First-principles data

[non-SCC DFTB (tight binding)] low quartz (O₂Si): E − E(P3121) = 0.00 meV/atom
[SevenNet-0 (machine-learned potential)] O₂Ti in P6₂22: E − E(P3121) = 1.70 meV/atom